DFT results

[r2SCAN + SOC] Y2MnGaC in P4/mmm: magnetocrystalline anisotropy energy per unit volume = -0.32 MJ/m³, magnetocrystalline anisotropy (MCA) = -0.19 meV per magnetic atom
[DFT-r2SCAN] CoFe14Ge in Cmmm: number of 4p electrons per germanium atom in filled states = 3.4, occupied Ge 4p band center relative to the Fermi level = -4.68 eV
[r2SCAN+U] VTiSr3O7 in I4mm: dE_g/dP = -15.5 meV/GPa, calculated band gap volume deformation potential = 2.33 eV, calculated slope of the minimum direct gap vs. ln(V/V_0) = 2.38 eV, d(log moment)/d(log volume) = 0.55, bulk modulus of elasticity = 150 GPa
[r2SCAN+rVV10] SnTe2 in P63mc: volume per atom = 31.7 Å3/atom
[r2SCAN+rVV10] ThCu2K2Se4 in C2/m: shortest Cu–Se distance = 2.47 Å, shortest Th–Se distance = 2.90 Å, shortest K–Se distance = 3.26 Å
[DFT-r2SCAN] AuCoSe4 in P2/m: average volume of cobalt atoms by Bader partitioning = 10.7 Å^3, average volume of gold atoms by Bader partitioning = 22.1 Å^3, average volume of selenium atoms by Bader partitioning = 23.2 Å^3
[r2SCAN+rVV10] YNaKCl5 in C2/c: m_e* (2° from [001]) = 0.90 m_e, electron effective mass m* along a direction tilted 2° from the reciprocal axis a* = 9.1 m_e, electron m* (∥ b) = 39 m_e
[DFT-r2SCAN] ZnIr2Ti3 in P-3m1: volume per atom = 15.2 Å3/atom
[DFT-r2SCAN] HfIrCuSn in F-43m: energy spacing of the two uppermost valence bands = 0.61 eV
[DFT-r2SCAN] Ga3PtBa4 in Pmm2: average volume of barium atoms by Bader partitioning = 32.8 Å^3, average volume of platinum atoms by Bader partitioning = 37.6 Å^3, average volume of gallium atoms by Bader partitioning = 33.4 Å^3
[r2SCAN+rVV10] Nb3SBr6Cl in P3m1: hole effective mass in the ab plane = 6.8 m_e, c-axis hole mass m_h,c = 8.4 m_e
[DFT-r2SCAN] Ba4SrSn5O15 in P4/mmm: volume per atom = 14.0 Å3/atom